First-principles data

SCAN run on Ag2Ti2HfS6 [P-31m] (remark: doubtful: it includes the strain energy of another functional's geometry) finished: energy of formation = -1.23 eV per atom
DFT-PBEsol run on BeHg2Te3 [No. 156] finished: energy of formation = -0.13 eV per atom